Computed values

tetragonal BrCl₄ITeTl₂ (I4) by LDA (remark: doubtful: it includes the strain energy of another functional's geometry) -> enthalpy of mixing ΔH_mix from the I4/m end members Tl₂TeCl₄I₂ and Tl₂TeCl₄Br₂ 3.565 meV per atom